Experiment gives CHf (Fm-3m) a work function of 3.3 eV (approximate value). According to r²SCAN, a (110)-oriented surface of CHf in Fm3̄m, no. 225 (slab thickness 16.4 Å, 1×1 surface unit cell, geometry optimized, interplanar distance at the cut 1.64 Å, mixed Hf/C termination on both faces) has a work function of 3.6 eV.